Calculated properties

With r2SCAN+U, we obtain for MgTi₅O₁₀ (P2₁, No. 4) a magnetic moment per atom of 0.00 μ_B/atom.
Calculations on Cr₅Nb₂W₂O₁₈ (P4₂nm, No. 102) with r2SCAN+U yield a magnetic moment per atom of 0.15 μ_B/atom.